First-principles data

crystal  symmetry  case  theory  remark  result
TiMoGe  I4/mmm  -  r2SCAN-L  doubtful: it includes the strain energy of another functional's geometry  energy of formation -0.40 eV/atom
Nb2ZnC  P63/mmc  -  r²SCAN  -  volume 14.5 Å³/atom
CsLi2As  R-3m  -  PBEsol  -  volume 26.5 Å³/atom
Ba2Ge  Fm-3m  -  r²SCAN  -  shear modulus (Hill average) 11.32 GPa; Young's modulus (Hill average) 28.87 GPa; elastic constant C11 48.36 GPa; elastic constant C12 7.94 GPa; elastic constant C44 7.52 GPa; highest zone-centre vibration of the computed cell 128.1 cm⁻¹
YGaCO  R-3m  -1.5% [1-100] uniaxial strain  r²SCAN  without LO-TO splitting  top optical phonon 666 cm-1
YScAs2  R-3m  -  PBEsol  -  energy of formation -1.49 eV/atom
Ti2MoAl  Fm-3m  -  AM05  -  volume 15.6 Å³/atom
Ti2Hg  I4/mmm  -  HSE06  -  calculated band gap 0.00 eV